Computed values

Calculations on CFC(O)O adsorbed on Cu(111) with rev-vdW-DF2 yield a minimum adsorbate–surface O–Cu distance of 1.99 angstrom, a minimum adsorbate–surface C–Cu distance of 1.99 angstrom, a d_max(O-C) within the adsorbate of 1.36 angstrom, a d(C–C) in the adsorbate of 1.51 angstrom and an adsorbate C–F bond length of 1.37 angstrom.